DFT results

Hf4ZnSi in I422 (uniaxial strain ε = -2% along [110]) was studied in DFT (PBE), where its density of states within about 0.2 eV of the Fermi level equals 1.028 states/eV per atom, its energy relative to the unstrained cell equals 3.765 meV/atom and its uniaxial stress, positive in tension equals -3.043 GPa. Within DFT (PBEsol), SrTaP2I in Ima2 is found to have a density of states within about 0.2 eV of the Fermi level of 0.277 states/eV per atom. Within DFT (PBE), LaTiGe3 in P63/mmc is found to have a density of states within about 0.2 eV of the Fermi level of 0.266 states/eV per atom. Within r2SCAN+rVV10, ZrTaC2 in R-3m (+2.4% uniaxial strain along [0001], other dimensions held) is found to have a density of states within about 0.2 eV of the Fermi level of 0.272 states/eV per atom and a mean Fermi velocity of 7.702 10⁵ m/s. Hf4ZrC2N3 in Imm2 (+1% biaxial strain in the (001) plane, other dimensions held) was studied in DFT (PBE), where its density of states within about 0.2 eV of the Fermi level equals 0.273 states/eV per atom, its energy relative to the unstrained cell equals 4.346 meV/atom and its mean in-plane stress, positive in tension equals 5.978 GPa. Within PBE+D3(BJ), TaPtS4 in P2/m is found to have a density of states within about 0.2 eV of the Fermi level of 0.574 states/eV per atom. YbSi in Cmcm (uniaxial strain ε = +0.8% along [100]) was studied in r2SCAN meta-GGA, where its density of states within about 0.2 eV of the Fermi level equals 0.317 states/eV per atom, its mean Fermi velocity equals 3.765 10⁵ m/s, its energy relative to the unstrained cell equals 0.360 meV/atom and its uniaxial stress, positive in tension equals 0.713 GPa. Within DFT (PBE), NiCu4 in C2/m ((001) biaxial strain, ε∥ = +3%, ε⊥ = 0) is found to have a density of states within about 0.2 eV of the Fermi level of 0.502 states/eV per atom and a mean in-plane stress, positive in tension of 8.413 GPa.